First-principles data

Within r2SCAN+U, Mn₂VO₅ [C2/c] (remark: without scattering by spins) is found to have a BTE-calculated LTC along the a axis at 300 K using r2SCAN+U of 4.85 W/m·K, a lattice contribution to the thermal conductivity along b at 300 K (Peierls–Boltzmann equation, r2SCAN with a Hubbard U correction) of 3.36 W/m·K, a phonon thermal conductivity in the c direction at 300 K from the BTE with r2SCAN+U force constants of 3.41 W/m·K, a largest principal value of the r2SCAN+U BTE lattice thermal conductivity tensor at 300 K of 4.88 W/m·K and a r2SCAN+U BTE mean phonon thermal conductivity at 300 K neglecting phonon-isotope scattering of 3.62 W/m·K. Within r2SCAN+U, Cu11V6O26 [P-1] (remark: without scattering by spins) is found to have a BTE-calculated LTC along the a axis at 300 K using r2SCAN+U of 2.03 W/m·K, a lattice contribution to the thermal conductivity along b at 300 K (Peierls–Boltzmann equation, r2SCAN with a Hubbard U correction) of 1.58 W/m·K, a phonon thermal conductivity in the c direction at 300 K from the BTE with r2SCAN+U force constants of 2.40 W/m·K, a largest principal value of the r2SCAN+U BTE lattice thermal conductivity tensor at 300 K of 2.46 W/m·K and a r2SCAN+U BTE mean phonon thermal conductivity at 300 K neglecting phonon-isotope scattering of 1.97 W/m·K. Within r2SCAN+U, NpTi₂O₆ [C2/m] (remark: without scattering by spins) is found to have a BTE-calculated LTC along the a axis at 300 K using r2SCAN+U of 6.30 W/m·K, a lattice contribution to the thermal conductivity along b at 300 K (Peierls–Boltzmann equation, r2SCAN with a Hubbard U correction) of 9.46 W/m·K, a phonon thermal conductivity in the c direction at 300 K from the BTE with r2SCAN+U force constants of 6.55 W/m·K, a largest principal value of the r2SCAN+U BTE lattice thermal conductivity tensor at 300 K of 9.46 W/m·K and a r2SCAN+U BTE mean phonon thermal conductivity at 300 K neglecting phonon-isotope scattering of 7.51 W/m·K. Within r2SCAN+U, SrFe(PO₄)F₂ [P2₁/c] (remark: without scattering by spins) is found to have a BTE-calculated LTC along the a axis at 300 K using r2SCAN+U of 1.56 W/m·K, a lattice contribution to the thermal conductivity along b at 300 K (Peierls–Boltzmann equation, r2SCAN with a Hubbard U correction) of 0.85 W/m·K, a phonon thermal conductivity in the c direction at 300 K from the BTE with r2SCAN+U force constants of 1.65 W/m·K, a largest principal value of the r2SCAN+U BTE lattice thermal conductivity tensor at 300 K of 1.74 W/m·K and a r2SCAN+U BTE mean phonon thermal conductivity at 300 K neglecting phonon-isotope scattering of 1.28 W/m·K.